Computed values

KNaTeBr₆ (P312), neutral Brᵢ defect, 27-site supercell, all Δμ = 0 relative to the elemental phases by r2SCAN+D3(BJ) → formation energy 0.48 eV
La₄IrPdTe₂ (P2/m), neutral Pd_Te defect (site 2 of 2), 32-site supercell, all Δμ = 0 relative to the elemental phases by HSE06 (remark: doubtful: it includes the strain energy of another functional's geometry) → formation energy 2.57 eV
Sn₃Ge₂SiN₈ (R3m), neutral V_Ge defect (6-fold site), 56-site supercell, all Δμ = 0 relative to the elemental phases by GAM (remark: doubtful: it includes the strain energy of another functional's geometry) → formation energy 4.41 eV
ZrTiGeSi3 (C2221), neutral Zr-on-Ge antisite, 36-atom cell, from the pure elements by AM05 (remark: doubtful: it includes the strain energy of another functional's geometry) → formation energy 0.96 eV
Sc₄Ru₃In (P4/mmm), neutral V_In defect, 32-site supercell, all Δμ = 0 relative to the elemental phases by HSE06 (remark: doubtful: it includes the strain energy of another functional's geometry) → formation energy 1.62 eV
Zr₂Cu₂GeSiAs₂ (P4̄m2), neutral V_Zr defect, 32-site supercell, all Δμ = 0 relative to the elemental phases by SOGGA11 (remark: doubtful: it includes the strain energy of another functional's geometry) → formation energy 4.44 eV
Pb₈Se₃Te₅ (P2/m), neutral V_Pb defect (site 3 of 5), 32-site supercell, all Δμ = 0 relative to the elemental phases by LDA (remark: doubtful: it includes the strain energy of another functional's geometry) → formation energy 2.32 eV
YRh₄Ga₂Al (R3̄m), neutral V_Rh defect (14-fold site), 32-site supercell, all Δμ = 0 relative to the elemental phases by PBEsol → formation energy 2.13 eV
CaCu4In8 (C2/m), neutral In vacancy (site 1 of 4), 26-atom cell, from the pure elements by PET-OMat-S (machine-learned potential) → formation energy 0.37 eV
Y₂Ir₃Ga (R3̄m), neutral Ga_Ir defect, 24-site supercell, all Δμ = 0 relative to the elemental phases by PBEsol → formation energy 0.23 eV
In₃Ga₃AlSb₇ (Cm), neutral Ga_Sb defect (site 6 of 7), 42-site supercell, all Δμ = 0 relative to the elemental phases by r2SCAN (remark: doubtful) → formation energy 1.26 eV
Ru₂Cl₅I (Amm2), neutral V_Cl defect (site 1 of 3), 32-site supercell, all Δμ = 0 relative to the elemental phases by PET-MAD-S 1.6 (machine-learned potential) (remark: doubtful: it includes the strain energy of another functional's geometry) → formation energy 2.61 eV
Mg₂Pd₄AuBi (R3̄m), neutral Mg_Bi defect, 32-site supercell, all Δμ = 0 relative to the elemental phases by vdW-DF3-opt2 (remark: doubtful: it includes the strain energy of another functional's geometry) → formation energy -1.04 eV
Y₂Ni₄ZnAs₃ (P4̄m2), neutral Niᵢ defect, 30-site supercell, all Δμ = 0 relative to the elemental phases by PBEsol → formation energy 1.98 eV
Sr₃Mg₉Zn₂ (Immm), neutral V_Sr defect (17-fold site), 42-site supercell, all Δμ = 0 relative to the elemental phases by HSE06 (remark: doubtful: it includes the strain energy of another functional's geometry) → formation energy 1.50 eV
MnFe4Pt3Ni4 (Pmmm), neutral Fe vacancy (site 1 of 3), 48-atom cell, from the pure elements by MACE-MPA-0 (machine-learned potential) → formation energy 1.42 eV